Calculated properties

Ge$_5$Si$_4$C$_3$ (space group Pm); TM; N(E) within ~0.4 eV of E$_F$ 0.092 states/eV per atom
NbPt3S3Se5 (space group P3m1); rVV10; N(E) within ~0.4 eV of E$_F$ 0.353 states/eV per atom; Voigt–Reuss–Hill shear modulus 27.99 GPa; Young's modulus E in the Hill approximation 70.18 GPa; elastic tensor component C$_{11}$ 146.8 GPa; elastic tensor component C$_{12}$ 45.28 GPa; elastic tensor component C$_{13}$ 27.61 GPa
Pd$_2$AuTl (space group P4$_2$/mmc), 2 GPa; r²SCAN; N(E) within ~0.4 eV of E$_F$ 0.344 states/eV per atom
Ti$_5$Pd$_2$NiSi$_8$ (space group Pm), (001) plane strained biaxially by -1%; r²SCAN; N(E) within ~0.4 eV of E$_F$ 0.408 states/eV per atom; energy difference ΔE with respect to the unstrained lattice 2.406 meV/atom; average in-plane stress (tensile positive) -2.519 GPa
CoNi$_7$B$_4$ (space group Amm2), under uniaxial strain of +1% in the [001] direction; SOGGA; N(E) within ~0.4 eV of E$_F$ 0.727 states/eV per atom; degree of spin polarisation around E$_F$ -7.22 %; largest local spin magnetic moment μ$_{spin}$ 0.504 μ_B
Ru$_5$Pt$_2$Si$_2$Ge$_2$ (space group P3m1), 15 GPa; r²SCAN; N(E) within ~0.4 eV of E$_F$ 0.667 states/eV per atom
HfV (space group Pm-3m), FM configuration; OFR2; N(E) within ~0.4 eV of E$_F$ 0.982 states/eV per atom; degree of spin polarisation around E$_F$ -26.22 %; largest local spin magnetic moment μ$_{spin}$ 1.991 μ_B
Ag$_{12}$Bi$_3$Sn (space group P4/mmm); vdW-DF; N(E) within ~0.4 eV of E$_F$ 0.349 states/eV per atom
SrCa$_7$Ni$_4$ (space group P1), (100) plane strained biaxially by +1.5%; r²SCAN+rVV10; N(E) within ~0.4 eV of E$_F$ 0.795 states/eV per atom
In3Al3P5Sb (space group P3m1), +3% biaxial strain in the (10-10) plane, other dimensions held; r²SCAN; N(E) within ~0.4 eV of E$_F$ 0.074 states/eV per atom; energy difference ΔE with respect to the unstrained lattice 21.51 meV/atom; average in-plane stress (tensile positive) 4.495 GPa
WV$_3$O$_8$ (space group P2/m); LDA; N(E) within ~0.4 eV of E$_F$ 0.564 states/eV per atom; degree of spin polarisation around E$_F$ 41.80 %; largest local spin magnetic moment μ$_{spin}$ 0.983 μ_B
Ta4ReWMnV (space group Pmm2); HSE06; N(E) within ~0.4 eV of E$_F$ 0.528 states/eV per atom
Sn$_2$Cu$_5$S$_7$ (space group C2), (100) plane strained biaxially by +1.2%; v2-sregTM; N(E) within ~0.4 eV of E$_F$ 0.398 states/eV per atom
HfFe$_2$Pd$_9$ (space group P4/mmm); r²SCAN; N(E) within ~0.4 eV of E$_F$ 0.613 states/eV per atom; degree of spin polarisation around E$_F$ -29.14 %; largest local spin magnetic moment μ$_{spin}$ 3.553 μ_B
Fe14MnCo (space group I4/mmm); PBEsol; N(E) within ~0.4 eV of E$_F$ 0.982 states/eV per atom; degree of spin polarisation around E$_F$ 32.61 %; largest local spin magnetic moment μ$_{spin}$ 2.222 μ_B
Nb2SSeTe2 (space group P3m1, No. 156), (0001) in-plane biaxial strain of +1%, no out-of-plane cell relaxation; LDA; N(E) within ~0.4 eV of E$_F$ 0.768 states/eV per atom
Nb$_3$SnS$_5$Se$_3$ (space group P3m1), 1 GPa; HSE06; N(E) within ~0.4 eV of E$_F$ 0.381 states/eV per atom
Zr$_9$Pd$_{11}$ (space group I4/m), 4 GPa; r²SCAN+rVV10; N(E) within ~0.4 eV of E$_F$ 0.767 states/eV per atom
Au$_6$In$_5$Bi (space group R32), under uniaxial strain of +1.5% in the [1-100] direction; OFR2; N(E) within ~0.4 eV of E$_F$ 0.372 states/eV per atom
Fe$_8$Pt$_6$CoPd (space group P-1); r²SCAN; N(E) within ~0.4 eV of E$_F$ 0.515 states/eV per atom; degree of spin polarisation around E$_F$ -55.28 %; largest local spin magnetic moment μ$_{spin}$ 3.339 μ_B
Fe2PdPtTe8 (space group C2/m); PBEsol; N(E) within ~0.4 eV of E$_F$ 0.723 states/eV per atom; degree of spin polarisation around E$_F$ -38.81 %; largest local spin magnetic moment μ$_{spin}$ 0.987 μ_B
ReMo$_3$S$_8$ (space group Imm2); r²SCAN+D3(BJ)-ATM; N(E) within ~0.4 eV of E$_F$ 0.254 states/eV per atom
TaW$_3$Se$_8$ (space group Imm2), under uniaxial strain of +1.5% in the [100] direction; r²SCAN+rVV10; N(E) within ~0.4 eV of E$_F$ 0.251 states/eV per atom
TaWMo$_2$Se$_8$ (space group P-6m2); rev-vdW-DF2; N(E) within ~0.4 eV of E$_F$ 0.226 states/eV per atom